[PBEsol] SrRhF6 (space group R-3m): electronic DOS in a window of about ±0.2 eV centered on the Fermi energy = 0.834 states/eV per atom, electron spin polarization in an energy window around E_F = -96.91 %, maximum site-projected spin moment = 0.572 μB
[r2SCAN] CrNi6Pb (space group P4/mmm): electronic DOS in a window of about ±0.2 eV centered on the Fermi energy = 0.951 states/eV per atom, electron spin polarization in an energy window around E_F = 46.38 %, maximum site-projected spin moment = 2.273 μB
[r2SCAN] AgSn2Te3 (space group Immm): electronic DOS in a window of about ±0.2 eV centered on the Fermi energy = 0.376 states/eV per atom
[HSE06] ordered Sn0.5Si2.5C (space group Pmm2), +1.8% shear strain between [010] and [100]: electronic DOS in a window of about ±0.2 eV centered on the Fermi energy = 0.198 states/eV per atom
[PBEsol] ZrNbSiGe (space group Pmmm): electronic DOS in a window of about ±0.2 eV centered on the Fermi energy = 0.560 states/eV per atom, ⟨v_F⟩ = 5.357 10⁵ m/s
[LDA] PtAl5 (space group P-3m1): electronic DOS in a window of about ±0.2 eV centered on the Fermi energy = 0.383 states/eV per atom
[PBEsol] Au5Sn (space group R32), +3% shear strain between [0001] and [1-100]: electronic DOS in a window of about ±0.2 eV centered on the Fermi energy = 0.275 states/eV per atom, tangential stress = 1.048 GPa
[PBEsol] BaMg2Ge2 (space group I4/mmm): electronic DOS in a window of about ±0.2 eV centered on the Fermi energy = 0.363 states/eV per atom
[LDA] WReSeS3, sheet, -1% uniaxial strain along a shortest lattice vector: electronic DOS in a window of about ±0.2 eV centered on the Fermi energy = 0.478 states/eV per atom
[WC] Zr3VIn2C2 (space group P3m1): electronic DOS in a window of about ±0.2 eV centered on the Fermi energy = 0.395 states/eV per atom
[LAK] Ru2PtPdNi4 (space group Pmm2): electronic DOS in a window of about ±0.2 eV centered on the Fermi energy = 1.547 states/eV per atom
[TM] Ir2Ag3Cu2 (space group C2/m): electronic DOS in a window of about ±0.2 eV centered on the Fermi energy = 0.934 states/eV per atom
[WC] Y4AlS3 (space group I4/mmm): electronic DOS in a window of about ±0.2 eV centered on the Fermi energy = 0.291 states/eV per atom
[PBEsol] Mn3Co4Pt (space group P-4m2), +4.5% shear strain between [100] and [001] (remark: doubtful): electronic DOS in a window of about ±0.2 eV centered on the Fermi energy = 1.095 states/eV per atom, electron spin polarization in an energy window around E_F = -40.99 %, strain energy per atom = 15.10 meV per atom, tangential stress = 7.837 GPa
[vdW-DF-cx] Ti2Sn (space group P63/mmc) (remark: doubtful: the average over energy may be far from the value at the Fermi level itself, and can even change the other way): electronic DOS in a window of about ±0.2 eV centered on the Fermi energy = 0.632 states/eV per atom
[HISS] fluorite-type FeSi2: electronic DOS in a window of about ±0.2 eV centered on the Fermi energy = 0.597 states/eV per atom, ⟨v_F⟩ = 6.189 10⁵ m/s, ΔE relative to Cmce = 357.1 meV per atom
[HSE06] Nb2Mo5 (space group I4/mmm): electronic DOS in a window of about ±0.2 eV centered on the Fermi energy = 0.395 states/eV per atom
[rVV10] Fe7Co (space group Fm-3m): electronic DOS in a window of about ±0.2 eV centered on the Fermi energy = 1.401 states/eV per atom, electron spin polarization in an energy window around E_F = -52.78 %, maximum site-projected spin moment = 2.569 μB
[r²SCAN+D3(BJ)-ATM+SOC] Ta3W3Mo2 (space group Immm), +2.4% uniaxial strain along [001]: electronic DOS in a window of about ±0.2 eV centered on the Fermi energy = 0.480 states/eV per atom
[OFR2] L12 Fe3Ga (space group Pm-3m), -1% uniaxial strain along [110]: electronic DOS in a window of about ±0.2 eV centered on the Fermi energy = 0.446 states/eV per atom, ⟨v_F⟩ = 3.000 10⁵ m/s, electron spin polarization in an energy window around E_F = -31.98 %, maximum site-projected spin moment = 2.400 μB, strain energy per atom = 0.918 meV per atom, uniaxial stress (+ tensile, − compressive) = -1.787 GPa [experimental value: unstrained Fe3Ga (Fm-3m): ordered moment = 2.18 μB (for Fe, 298 K, site D)]
[r2SCAN] HfRh4In2Si (space group P4/mmm): electronic DOS in a window of about ±0.2 eV centered on the Fermi energy = 0.451 states/eV per atom
[GAM] Mg2HfZrIr2Ga2 (space group P-4m2): electronic DOS in a window of about ±0.2 eV centered on the Fermi energy = 0.408 states/eV per atom
[rVV10] B2 MgLa (space group Pm-3m): electronic DOS in a window of about ±0.2 eV centered on the Fermi energy = 1.031 states/eV per atom, ⟨v_F⟩ = 3.516 10⁵ m/s, VRH shear modulus G = 21.51 GPa, isotropic Young's modulus in the Voigt–Reuss–Hill (VRH) scheme = 53.95 GPa, elastic stiffness c11 = 49.36 GPa, elastic stiffness c12 = 30.16 GPa
[OFR2] WMo5N3 (space group P3m1), +3% biaxial strain in the (0001) plane: electronic DOS in a window of about ±0.2 eV centered on the Fermi energy = 0.637 states/eV per atom